Simulation summary

cubic LaAlO3 (Pm-3m) by PBE0 → calculated smallest direct gap 5.763 eV [expt.: LaAlO3 (perovskite, R-3c): band gap 5.6 eV]
Pb5CdS5Se (P3m1), [0001] axis strained uniaxially by +1% by HISS+SOC → calculated band gap 0.7 eV